Calculated properties

Ruddlesden-Popper SnSr<sub>2</sub>O<sub>4</sub> (I4/mmm, no. 139), pressure: 3 GPa / TASK / directional harmonic mean hole mass ⟨1/m<sub>h</sub>*⟩⁻¹ 1.457 m0 / median optical transition energy 11.30 eV